{"compound": "C18H14O2", "space_group": "P-1", "method": "r²SCAN+rVV10", "electrons per atom (filled shells, C 2p)": 2.8, "band centre from the valence band top (filled shells, C 2p) [eV]": -5.01, "electrons per atom (filled shells, H 1s)": 0.7, "band centre from the valence band top (filled shells, H 1s) [eV]": -5.90, "electrons per atom (filled shells, O 2p)": 4.6, "band centre from the valence band top (filled shells, O 2p) [eV]": -4.56}
{"compound": "Ca2La2RhPt2", "space_group": "C2/m", "method": "r²SCAN", "electrons per atom (filled shells, Pt 5d)": 9.2, "band centre from the Fermi level (filled shells, Pt 5d) [eV]": -3.05}
{"compound": "EuMn2O5", "space_group": "Pbam", "method": "r²SCAN+U", "electrons per atom (filled shells, Eu 5d)": 1.1, "band centre from the Fermi level (filled shells, Eu 5d) [eV]": -3.68, "electrons per atom (filled shells, Eu 4f)": 6.2, "band centre from the Fermi level (filled shells, Eu 4f) [eV]": -1.23, "electrons per atom (filled shells, Mn 3d)": 4.8, "band centre from the Fermi level (filled shells, Mn 3d) [eV]": -4.00}
{"compound": "C14H15F6IrO", "space_group": "P-1", "method": "r²SCAN+rVV10", "electrons per atom (filled shells, Ir 5d)": 7.4, "band centre from the valence band top (filled shells, Ir 5d) [eV]": -2.78, "electrons per atom (filled shells, H 1s)": 0.7, "band centre from the valence band top (filled shells, H 1s) [eV]": -5.33, "electrons per atom (filled shells, C 2p)": 2.7, "band centre from the valence band top (filled shells, C 2p) [eV]": -5.55}
{"compound": "LaMn5Ge3", "space_group": "Cmcm", "method": "r²SCAN", "electrons per atom (filled shells, Ge 4s)": 1.5, "band centre from the Fermi level (filled shells, Ge 4s) [eV]": -9.25, "electrons per atom (filled shells, Ge 4p)": 3.5, "band centre from the Fermi level (filled shells, Ge 4p) [eV]": -3.17}
{"compound": "LaSn2Te4", "space_group": "Cmcm", "method": "r²SCAN+rVV10", "electrons per atom (filled shells, La 5d)": 1.9, "electrons per atom (filled shells, La 4f)": 0.2, "band centre from the Fermi level (filled shells, La 4f) [eV]": -1.50, "electrons per atom (filled shells, Sn 5s)": 1.8, "band centre from the Fermi level (filled shells, Sn 5s) [eV]": -6.29, "electrons per atom (filled shells, Sn 5p)": 2.0}
{"compound": "Sr2ZnPtO6", "space_group": "I4/m", "method": "r²SCAN", "electrons per atom (filled shells, Zn 3d)": 9.9, "band centre from the Fermi level (filled shells, Zn 3d) [eV]": -4.88, "electrons per atom (filled shells, Pt 5d)": 7.1, "band centre from the Fermi level (filled shells, Pt 5d) [eV]": -5.20, "electrons per atom (filled shells, O 2p)": 5.1, "band centre from the Fermi level (filled shells, O 2p) [eV]": -2.60}
{"compound": "LiOsCl6", "space_group": "C2/m", "method": "r²SCAN+rVV10", "electrons per atom (filled shells, Os 5d)": 5.8, "band centre from the valence band top (filled shells, Os 5d) [eV]": -3.86, "electrons per atom (filled shells, Cl 3p)": 5.3, "band centre from the valence band top (filled shells, Cl 3p) [eV]": -2.30}